First-principles data

According to r2SCAN meta-GGA, orthorhombic Zr₄FeN₂ (zirconium iron nitride) (space group #63) (AFM, alternating (001) planes) has a total magnetic moment per atom of 0.00 μ_B/atom.